Calculated properties

crystal & space group & case & functional & remark & result \\
\hline
α-quartz SiO$_2$ & - & Ga incorporated on the Si sublattice adjacent to Zr incorporated on the Si sublattice (GaSi–ZrSi), charge 0, spin 1/2, about C1 symmetry, nucleus: Si with 4 O at 1.60 to 1.62 Å, 4.84 Å from the atom with the most spin & hybrid DFT (HSE06) & HSE06, which gave the structure, may spread the hole too far & atomic spin population (Voronoi partitioning) 0.000 electrons \\
interstitial hydrogen in amorphous indium gallium zinc oxide (In:Ga:Zn = 2:3:1) & - & 174-atom sample no. 6 & HISS + transition-state theory with r²SCAN prefactors & a learned potential made the glass; the activation energy is too high, to judge by measurements & lg(D / cm² s⁻¹) at 100 °C for q = +1 -20.1; lg(D / cm² s⁻¹) at 200 °C for q = +1 -16.3; lg(D / cm² s⁻¹) at 300 °C for q = +1 -13.8; lg(D / cm² s⁻¹) at 400 °C for q = +1 -12.0 \\
wurtzite GaN & P6$_3$mc & Al incorporated on the Ga sublattice adjacent to a Ga-site vacancy (AlGa–VGa), charge -2, C1 symmetry & HSE06 at r²SCAN's lattice & - & smallest bond length r(Al–N) at the defect centre 1.799 Å \\
hydroxylated (-111) surface of monoclinic HfO$_2$ with 2.3 terminal OH/nm² and 2.3 bridging OH/nm² & - & band of the Hf-O stretch of OH bonded to Hf (one mode per cell) at the reacting site after the step O-H* + RuCp2 → O-Ru(C5H5)* + CpH, 1.3 nm² cell & rev-vdW-DF2 & not checked against measurements; the product may have lower forms; less sure, as it couples to atoms that were held & per-cell infrared absorption intensity for light polarized normal to the surface 20 km/mol \\
NH$_2$/NH-terminated β-Si$_3$N$_4$(0001) (6.0 and 6.0 nm⁻², respectively) & - & reaction N-SiH2(NHtBu)* + H → N-SiH(NHtBu)* + H2 (hydrogen abstraction by a radical; following N-H* + SiH2(NHtBu)2 → N-SiH2(NHtBu)* + tBuNH2; the grafted Si is bonded to one NH of the surface), 1.50 nm² cell & transition-state theory on HSE06-D3(BJ)//r²SCAN+rVV10 with a ωB97M-V cluster correction & not checked against measurements & decadic logarithm of the rate of passage over the barrier (s⁻¹ per empty site) starting from gas at 1 Torr and 100 °C 4.8; decadic logarithm of the rate of passage over the barrier (s⁻¹ per empty site) starting from gas at 1 Torr and 200 °C 5.0; decadic logarithm of the rate of passage over the barrier (s⁻¹ per empty site) starting from gas at 1 Torr and 300 °C 5.1; decadic logarithm of the rate of passage over the barrier (s⁻¹ per empty site) starting from gas at 1 Torr and 400 °C 5.2 \\
wurtzite Zn0.67Mg0.33O with Ti on 4.17% of the cation sites and compensating vacancies on 4.17% of the cation sites & - & stress-free, one quasi-random Zn28Mg16Ti2O48 cell & r²SCAN+rVV10 & not checked against measurements & a lattice parameter 3.279 Å; c 4.974 Å \\
amorphous Ga$_2$O$_3$ & - & O atom (neighbours Ga at 1.85 Å (which has 4 O), Ga at 1.87 Å (4 O), Ga at 1.93 Å (4 O)), defect-free, quenched sample 6, 1 eV broadening, energy scale calibrated to ZnO's measured peak & r²SCAN with half a core hole & not checked against measurements; a learned potential made the glass & cross section at the 1st of 3 maxima in the O K-edge NEXAFS spectrum 0.92 Mb; O K-edge XAS peak cross-section (peak 2 of 3) 1.46 Mb; O K-edge NEXAFS cross section at the 3rd of 3 maxima 0.64 Mb \\
amorphous phase of In-Ga-Zn-O with 1:1:4 cation stoichiometry & - & O atom (bonded to 1 In, 1 Ga and 2 Zn; 2.81 Å from the defect) at an O vacancy holding one H (charge +1; as H on metal; the missing O was bonded to 1 Ga and 2 Zn; nearest metals Ga at 1.8 Å, Zn at 2.1 Å, Zn at 2.8 Å, Zn at 3.2 Å and Zn at 3.3 Å) & LAK on r²SCAN geometries & such values missed their lab check; a learned potential made the glass & ¹⁷O quadrupole coupling constant (C_Q) 2.98 MHz \\